First-principles data

Calculations on the complex formed by hydrogen in an interstitial position and chlorine substituting for oxygen in alpha-aluminum(III) oxide [R$\bar{3}$c, no. 167] (charge +1, spin 1/2, about C1 symmetry, nucleus: O with 4 Al at 1.86 to 1.98 Å and 1 H at 2.03 Å, 2.03 Å from the atom with the most spin) with r2SCAN on HSE06 geometries (remark: this charge is never the stable one) yield a ¹⁷O C$_Q$ of 2.12 MHz and a local spin population from Voronoi analysis of 0.051 electrons. Calculations on gallium substituting for hafnium in hafnium zirconate (HfZrO$_4$) [Pc, no. 7] (polar orthorhombic phase, Hf and Zr in alternate (001) planes, charge -2, spin 1/2, about C1 symmetry, nucleus: O with 1 Ga at 1.99 Å and 2 Zr at 2.01 to 2.13 Å, 1.99 Å from the atom with the most spin) with r2SCAN on HSE06 geometries (remark: this charge is never the stable one) yield a ¹⁷O C$_Q$ of -2.56 MHz and a local spin population from Voronoi analysis of 0.032 electrons. With r2SCAN on HSE06 geometries, we obtain for C on O's site next to a vacancy of O in monoclinic HfO2 [P21/c] (charge +1, spin 1/2, on the O site with 4 Hf at a mean 2.20 Å and the O site with 3 Hf at a mean 2.08 Å, about C1 symmetry, nucleus: O with 4 Hf at 2.14 to 2.26 Å, 2.59 Å from the atom with the most spin) (remark: this charge is never the stable one) a ¹⁷O C$_Q$ of 0.87 MHz and a local spin population from Voronoi analysis of 0.065 electrons. Calculations on interstitial N in wurtzite ZnO [P63mc] (charge +2, spin 1/2, about Cs symmetry, nucleus: O with 4 Zn at 1.93 to 1.98 Å, 4.17 Å from the atom with the most spin, mean of 2 alike) with DD-PBE0 on HSE06 geometries (remark: this charge is never the stable one; the sign means little, as η is near 1) yield a ¹⁷O C$_Q$ of -0.38 MHz. Calculations on interstitial Cu in alpha-quartz SiO2 [P3221] (charge +2, spin 1/2, about C1 symmetry, nucleus: O with 2 Si at 1.65 to 1.67 Å and 1 Cu at 2.23 Å, 2.23 Å from the atom with the most spin) with HSE06 (remark: the sign means little, as η is near 1) yield a ¹⁷O C$_Q$ of 4.68 MHz and an asymmetry of the EFG tensor of 0.90. Calculations on the complex formed by an oxygen self-interstitial and an oxygen self-interstitial in monoclinic zirconium(IV) oxide [P2$_1$/c, no. 14] (charge +1, spin 1/2, about C1 symmetry, nucleus: O with 1 O at 1.36 Å and 3 Zr at 2.22 to 2.83 Å, part of the defect and with the most spin) with DD-PBE0 on HSE06 geometries (remark: the sign means little, as η is near 1) yield a ¹⁷O C$_Q$ of 14.0 MHz. With r2SCAN on HSE06 geometries, we obtain for the complex formed by a missing zinc atom and aluminum substituting for gallium in indium gallium zinc oxide (InGaZnO$_4$) [P2/m, no. 10] (Ga and Zn ordered in rows, charge -1, spin 1/2, about C1 symmetry, nucleus: O with 1 Ga at 1.90 Å and 1 Zn at 1.99 Å, with the most spin) (remark: this charge is never the stable one) a ¹⁷O C$_Q$ of -11.4 MHz and a local spin population from Voronoi analysis of 0.742 electrons. Calculations on copper substituting for gallium in β-gallium sesquioxide [C2/m, no. 12] (charge -1, spin 1/2, on the Ga site with 6 O at a mean 2.00 Å, about C1 symmetry, nucleus: O with 3 Ga at 1.83 to 2.01 Å and 1 Cu at 2.25 Å, 2.25 Å from the atom with the most spin) with r2SCAN on HSE06 geometries yield a ¹⁷O C$_Q$ of 3.52 MHz and a local spin population from Voronoi analysis of 0.015 electrons.